DFT results

W(110) (clean surface), WF6 adsorbed, 1.13 nm² cell by transition-state theory on optB88-vdW//r2SCAN+rVV10 (remark: not checked against measurements; a lower, reacted state exists) -> molecular desorption activation energy from the local Arrhenius slope at 250 °C 1.65 eV, log10 of the molecular desorption rate constant in s⁻¹ at 150 °C -2.7, log10 of the molecular desorption rate constant in s⁻¹ at 250 °C 1.1, log10 of the molecular desorption rate constant in s⁻¹ at 350 °C 3.7, log10 of the molecular desorption rate constant in s⁻¹ at 450 °C 5.5
TiN (100), bare, reaction Ru(EtCp)(NC4H4) → Ru(NC4H4)* + EtCp* (Ru(EtCp)(NC4H4) = (ethylcyclopentadienyl)(pyrrolyl)ruthenium), 1.16 nm² cell by rev-vdW-DF2//r2SCAN+rVV10 (remark: r2SCAN+rVV10 missed its lab check on barriers; a lower, reacted state exists; crowded by its periodic images) -> surface reaction barrier starting from the adsorbed state 1.65 eV
amorphous SiO2 with 4.1 OH per nm², reaction O-[C5H10F3Si]* + MoCl5 → O-MoCl4* + [C5H10F3Si]Cl at a full inhibitor layer of (dimethylamino)dimethyl(3,3,3-trifluoropropyl)silane (bound by SiMe2(C2H4CF3)(NMe2) + H* → SiC5H10F3* + C2H7N; 2.1 per nm²), 1.45 nm² cell by r2SCAN+rVV10 (remark: not checked against measurements; one patch of a glass that a learned potential made; the slab has a lower form) -> apparent barrier (transition state vs. separated reactants) 1.61 eV, surface reaction barrier starting from the adsorbed state 2.24 eV, ΔE, separated reactants → adsorbed products 0.25 eV, ΔE_rxn (separated reactants → separated products) 0.36 eV
bare β-Mo2N(001), reaction Hf(NMe2)4 → Hf(NMe2)3* + NMe2* (Hf(NMe2)4 = tetrakis(dimethylamido)hafnium), 1.44 nm² cell by rev-vdW-DF2//r2SCAN+rVV10 (remark: r2SCAN+rVV10 missed its lab check on barriers; its electronic state is in doubt; r2SCAN+rVV10's magnetism here may be an artefact; the saddle may be that of another motion; the slab has a lower form) -> surface reaction barrier starting from the adsorbed state 0.69 eV, apparent barrier (transition state vs. separated reactants) -2.82 eV
a-HfO₂ (6.7 OH/nm²), reaction O-H* + HfCl4 → O-HfCl3* + HCl at a full inhibitor layer of butyltrihydroxysilane (bound by Si(nBu)(OH)3 + OH* → SiC4H11O3* + H2O; 4.2 per nm²), 1.19 nm² cell by r2SCAN+rVV10 (remark: an unconfirmed saddle; one patch of a glass that a learned potential made; other bonds change too; the reference layer relaxed to a lower form) -> reacting H···Cl separation at the transition state 1.31 angstrom, reacting Hf···O separation at the transition state 2.11 angstrom, r_TS(O–H), shortest of 3 reacting contacts 0.97 angstrom, longest reacting O–H bond distance in the transition-state structure, of 3 3.19 angstrom, reacting Hf···Cl separation at the transition state 3.34 angstrom
Ru(0001) (clean surface), reaction [C4H9S]* + TiI4 → I* + [C4H9S]TiI3 at a full inhibitor layer of butanethiol (bound by BuSH → C4H9S* + ½ H2; 5.7 per nm²), 1.57 nm² cell by r2SCAN+rVV10 (remark: an inhibitor lifts off the surface, over an unknown barrier; includes a rearrangement of the surface) -> reacting Ti···S separation at the transition state 2.25 angstrom, reacting Ti···I separation at the transition state 3.46 angstrom, reacting I···Ru separation at the transition state 3.18 angstrom
H-terminated Si(100)-(2×1), one H per surface dimer atom, reaction Si-H* + Ru(acac)2(CO)2 → Si-Ru(acac)(CO)2* + Hacac (Ru(acac)2(CO)2 = bis(acetylacetonato)dicarbonylruthenium), 2.36 nm² cell by r2SCAN+rVV10 (remark: not checked against measurements) -> ΔE, separated reactants → adsorbed products -0.69 eV, ΔE_rxn (separated reactants → separated products) -0.51 eV, E_des of the gaseous product 0.19 eV
Cu(111) (clean surface), reaction [C6H6N]* + Hf(MeCp)2Me2 → Me* + [C6H6N]Hf(MeCp)2Me (Hf(MeCp)2Me2 = dimethylbis(methylcyclopentadienyl)hafnium) at a full inhibitor layer of aniline (bound by aniline → C6H6N* + ½ H2; 5.4 per nm²), 1.48 nm² cell, gas at 10 Pa by transition-state theory on rev-vdW-DF2//r2SCAN+rVV10 (remark: not checked against measurements; a surface atom is drawn up, over an unknown barrier; an inhibitor lifts off the surface, over an unknown barrier; an unconfirmed saddle; with estimated vibrations) -> activation energy for reaction out of the adsorbed state from the Arrhenius equation at 250 °C 1.58 eV, log10 of the forward rate constant from the adsorbed state (s⁻¹) at 250 °C -3.0, log10(k_−1/s⁻¹) for the reverse step at 250 °C 7.4, log10 of the reaction probability at 250 °C -18.1